Simulation summary

r²SCAN predicts that vanadium incorporated on the titanium sublattice in C15 TiCr2 (1 out of 8) has a DOS near E_F (about ±0.4 eV) of 0.573 states/eV per atom.